Relaxed structures from a DFT study of gaseous Ge(dmae)2; name: bis(2-dimethylaminoethoxo)germanium

They can include metastable forms and fragments. An ion may have rearranged or come apart. Learned potentials proposed many of the starting structures.

The neutral form of Ge(dmae)2 (8 C, 1 Ge, 20 H, 2 N and 2 O atoms, singlet), relaxed in ωB97X-D3(BJ):
33
pbc="F F F"
Ge -0.338 -0.327 0.795
O 1.348 0.37 0.388
C 2.301 -0.375 -0.316
C 1.657 -1.52 -1.097
N 0.706 -2.229 -0.236
C -0.219 -3.064 -0.997
C 1.356 -2.984 0.831
H 3.074 -0.773 0.374
H 2.838 0.274 -1.035
H 1.077 -1.105 -1.933
H 2.427 -2.206 -1.504
H -0.962 -3.499 -0.311
H 0.307 -3.886 -1.519
H -0.749 -2.435 -1.724
H 1.963 -2.313 1.455
H 0.587 -3.435 1.474
H 2.006 -3.786 0.43
O -1.128 -0.161 -0.891
C -1.583 1.071 -1.373
C -0.92 2.24 -0.646
N -0.947 1.997 0.798
C -2.289 2.079 1.367
C -0.004 2.844 1.524
H -1.359 1.165 -2.454
H -2.686 1.143 -1.282
H 0.138 2.292 -0.937
H -1.41 3.2 -0.906
H -2.72 3.093 1.257
H -2.245 1.823 2.436
H -2.954 1.354 0.877
H -0.003 2.558 2.587
H 1.004 2.68 1.122
H -0.274 3.915 1.445

The cation of Ge(dmae)2 (8 C, 1 Ge, 20 H, 2 N and 2 O atoms, charge +1, doublet), relaxed in ωB97X-D3(BJ):
33
pbc="F F F"
Ge -0.126 -0.123 0.297
O 1.534 0.507 0.07
C 2.496 -0.416 -0.414
C 1.798 -1.607 -1.069
N 0.657 -2.023 -0.216
C -0.298 -2.883 -0.947
C 1.112 -2.692 1.023
H 3.153 -0.738 0.412
H 3.13 0.086 -1.162
H 1.378 -1.309 -2.04
H 2.489 -2.452 -1.224
H -1.163 -3.091 -0.303
H 0.189 -3.833 -1.219
H -0.641 -2.362 -1.848
H 1.765 -2.022 1.599
H 0.239 -2.946 1.638
H 1.664 -3.612 0.775
O -1.033 -0.022 -1.243
C -1.681 1.211 -1.51
C -1.069 2.322 -0.658
N -0.872 1.813 0.723
C -2.156 1.671 1.445
C 0.066 2.656 1.496
H -1.55 1.461 -2.575
H -2.764 1.112 -1.326
H -0.075 2.587 -1.045
H -1.7 3.225 -0.646
H -2.644 2.654 1.544
H -1.965 1.258 2.444
H -2.824 0.989 0.903
H 0.244 2.193 2.475
H 1.017 2.73 0.958
H -0.369 3.658 1.642

The anion of Ge(dmae)2 (8 C, 1 Ge, 20 H, 2 N and 2 O atoms, charge -1, doublet), relaxed in ωB97X-D3(BJ):
33
pbc="F F F"
Ge 2.097 0.086 -0.448
O 1.808 -1.776 -0.64
C 0.69 -2.429 -0.137
C 0.93 -3.137 1.2
N 1.253 -2.262 2.318
C 0.225 -1.276 2.594
C 1.588 -3.025 3.496
H 0.373 -3.226 -0.847
H -0.177 -1.749 -0.036
H 0.021 -3.751 1.432
H 1.773 -3.837 1.073
H -0.751 -1.748 2.864
H 0.074 -0.615 1.729
H 0.546 -0.646 3.439
H 0.732 -3.635 3.88
H 1.908 -2.35 4.307
H 2.42 -3.714 3.278
O 0.264 0.582 -0.379
C -0.493 0.536 -1.543
C -1.527 1.661 -1.615
N -0.988 3.011 -1.505
C -2.029 3.997 -1.669
C 0.137 3.261 -2.384
H 0.149 0.564 -2.45
H -1.067 -0.416 -1.626
H -2.256 1.529 -0.795
H -2.088 1.538 -2.576
H -2.838 3.816 -0.942
H -2.484 3.988 -2.689
H -1.629 5.009 -1.488
H 0.484 4.297 -2.242
H 0.972 2.588 -2.139
H -0.118 3.129 -3.462

The neutral form of Ge(dmae) (4 C, 1 Ge, 10 H, 1 N and 1 O atoms, doublet), relaxed in ωB97X-D3(BJ):
17
pbc="F F F"
Ge -2.289 0.037 -0.128
O -1.604 0.718 -1.705
C -0.264 0.4 -1.938
C 0.523 0.646 -0.652
N -0.15 -0.067 0.455
C 0.257 -1.479 0.517
C 0.067 0.584 1.753
H 0.147 1.036 -2.743
H -0.144 -0.655 -2.265
H 0.483 1.721 -0.426
H 1.581 0.338 -0.728
H 0.098 -1.954 -0.459
H -0.364 -2.005 1.255
H 1.322 -1.568 0.801
H 1.137 0.576 2.03
H -0.506 0.052 2.527
H -0.295 1.62 1.706

The cation of Ge(dmae) (4 C, 1 Ge, 10 H, 1 N and 1 O atoms, charge +1, singlet), relaxed in ωB97X-D3(BJ):
17
pbc="F F F"
Ge 1.529 0.835 1.344
O 2.296 -0.405 0.383
C 1.531 -1.141 -0.577
C 0.062 -1.061 -0.174
N -0.222 0.319 0.31
C -0.326 1.289 -0.81
C -1.435 0.373 1.162
H 1.72 -0.723 -1.578
H 1.874 -2.186 -0.578
H -0.615 -1.323 -1.002
H -0.133 -1.746 0.664
H -1.189 1.04 -1.447
H -0.463 2.303 -0.406
H 0.587 1.262 -1.422
H -1.315 -0.302 2.021
H -1.581 1.399 1.526
H -2.319 0.066 0.583

The anion of Ge(dmae) (4 C, 1 Ge, 10 H, 1 N and 1 O atoms, charge -1, triplet), relaxed in ωB97X-D3(BJ):
17
pbc="F F F"
Ge -0.402 4.089 0.398
O 0.197 2.33 0.026
C -0.554 1.517 -0.82
C 0.029 0.107 -0.926
N -0.284 -0.779 0.197
C 0.169 -2.127 -0.072
C 0.251 -0.301 1.465
H -0.589 1.937 -1.85
H -1.611 1.428 -0.486
H 1.131 0.198 -1.07
H -0.382 -0.373 -1.833
H -0.292 -2.507 -0.999
H -0.123 -2.795 0.755
H 1.277 -2.197 -0.189
H 1.364 -0.287 1.471
H -0.094 -0.965 2.276
H -0.088 0.724 1.657
